Calculated properties

## PdTa₂Ge₂ in C2/m
DFT-r2SCAN results
E_f: -0.26 eV atom⁻¹

## Ba₄Bi₂Se in I4/mmm
vdW-DF-cx results
E_f: -1.22 eV atom⁻¹

## PdF2 in Pa-3
LAK results
remark: doubtful: it includes the strain energy of another functional's geometry
E_f: -1.51 eV atom⁻¹
measured: formation enthalpy -495 kJ/mol (cubic (fluorite-type))

## Li₂YAsO₄ in P2/m
MACE-MPA-0 (machine-learned potential) results
E_f: -2.15 eV atom⁻¹

## Ti₅MoCo₄ in P4/mmm
SevenNet-0 (machine-learned potential) results
E_f: -0.44 eV atom⁻¹

## Ge₃SiC₆ in R3m
BEEF-vdW results
E_f: 0.81 eV atom⁻¹

## Ni₂AlB₂ in Cmmm
TM results
remark: doubtful: it includes the strain energy of another functional's geometry
E_f: -0.28 eV atom⁻¹

## V₃SiO in Cmcm
DFT-HSE06 results
E_f: -1.08 eV atom⁻¹

## Ta2Ni2Au in P4/mbm
DFT-HSE06 results
remark: doubtful: it includes the strain energy of another functional's geometry
E_f: -0.17 eV atom⁻¹

## TiBi in Pm-3m
MACE-MPA-0 (machine-learned potential) results
E_f: 0.02 eV atom⁻¹

## BaNiO₃ in P6₃mc
DFT (LDA) results
remark: doubtful: it includes the strain energy of another functional's geometry
E_f: -2.16 eV atom⁻¹

## ScGeSbS₄ in R3m
r2SCAN+rVV10 results
E_f: -0.95 eV atom⁻¹

## Mn₃PtN in P-4m2
DFT-PBEsol results
E_f: -0.45 eV atom⁻¹

## ZrSi₅C₆ in P-4m2
SCAN results
remark: doubtful: it includes the strain energy of another functional's geometry
E_f: -0.20 eV atom⁻¹

## Cu₂GeSn₃O₆ in Cm
DFT-PBEsol results
remark: doubtful: it relaxed to a cell whose proportions differ from the given one's by over 8%
E_f: -1.07 eV atom⁻¹

## C₂N₄O₄S₃ in C2/c
HSE06+D3(BJ) results
remark: doubtful: it includes the strain energy of another functional's geometry
E_f: 0.22 eV atom⁻¹

## FeRh₂In in Pm-3m
PET-OMat-S (machine-learned potential) results
E_f: -0.21 eV atom⁻¹

## Eu₂Pt in Fm-3m
DFT-r2SCAN results
E_f: -0.87 eV atom⁻¹

## Co₂Hf₃Ge₄ in C2/m
PET-OMat-S (machine-learned potential) results
E_f: -0.54 eV atom⁻¹

## CsCl-type VRu, initial structure: CsCl type
DFT-PBEsol results
E_f: -0.22 eV atom⁻¹

## ScSe₄ in P4/mcc
DFT-r2SCAN results
E_f: -0.85 eV atom⁻¹

## TiVPd₁₀ in C2/m
DFT-PBEsol results
E_f: -0.36 eV atom⁻¹

## CrB-type YGe
PET-OMAD-S (machine-learned potential) results
E_f: -0.98 eV atom⁻¹

## TiPtPb in F-43m
RPA@r2SCAN results
E_f: -0.56 eV atom⁻¹

## La₂NiCd₄Ge₂ in I4/mmm
vdW-DF2 results
E_f: -0.38 eV atom⁻¹

## MoN in Pm-3m
SevenNet-0 (machine-learned potential) results
E_f: -0.35 eV atom⁻¹
measured: MoN (phase not stated): formation enthalpy -70 kJ/mol

## Ag₃SeH in Pm-3m
PET-MAD-S 1.6 (machine-learned potential) results
E_f: 0.08 eV atom⁻¹

## TaRuCoGa in P-42m
SOGGA results
remark: doubtful: it includes the strain energy of another functional's geometry
E_f: -0.43 eV atom⁻¹

## HfPdSb in P-62m
DFT-r2SCAN results
E_f: -0.58 eV atom⁻¹

## Li₃MgPd₄Zn₄ in Cm
r2SCAN+D3(BJ)-ATM+SOC results
E_f: -0.49 eV atom⁻¹

## W₂NbAl₅ in I4/mmm
DFT-PBEsol results
E_f: -0.13 eV atom⁻¹

## Fe2Mn7 in P-62m
DFT-r2SCAN results
E_f: 0.57 eV atom⁻¹